Calculated properties

With DFT-r2SCAN, we obtain for FeCoB2 (space group I-4m2, #119) (remark: doubtful: it includes the strain energy of another functional's geometry) a formation enthalpy of -0.28 eV/atom.
With PBE+D3(BJ), we obtain for potassium tetrafluoroargentate(II) (space group C2/m, #12) (remark: doubtful: it includes the strain energy of another functional's geometry) a formation enthalpy of -2.09 eV/atom.
Calculations on cubic ZrO2 (space group Fm-3m) with DFT-PBE yield a formation enthalpy of -3.34 eV/atom. Experiment gives ZrO2 (monoclinic, P21/c) a formation enthalpy of -258.1 kcal/mol.
With DFT-PBEsol, we obtain for ordered Sc0.5Al0.5N (space group P-6m2, #187) a formation enthalpy of -1.51 eV/atom.
Calculations on GaSb3Se4Te2 (space group R3m, #160) with DFT (LDA) (remark: doubtful: it includes the strain energy of another functional's geometry) yield a formation enthalpy of -0.26 eV/atom.
Calculations on SnGeGaSb3S8 (space group Pm) with PBE+D3(BJ) yield a formation enthalpy of -0.27 eV/atom.
With DFT-PBEsol, we obtain for CuInSn (space group P3m1, #156) (remark: doubtful: it includes the strain energy of another functional's geometry) a formation enthalpy of 0.09 eV/atom.
Calculations on HfTi3N4 (space group Pm-3m) with DFT-PBEsol yield a formation enthalpy of -1.88 eV/atom.
With DFT-PBE, we obtain for MoFe2Al (space group I4/mmm, #139) a formation enthalpy of -0.21 eV/atom.
With DFT (LDA), we obtain for TaWS4 (space group P-6m2) (remark: doubtful: it includes the strain energy of another functional's geometry) a formation enthalpy of -1.11 eV/atom.
Calculations on MgBeSe4 (space group P2_1/c, #14) with PET-OMAD-S (machine-learned potential) yield a formation enthalpy of -0.58 eV/atom.
With DFT (LDA), we obtain for BaZrAl8 (space group C2/m, #12) (remark: doubtful: it includes the strain energy of another functional's geometry) a formation enthalpy of -0.15 eV/atom.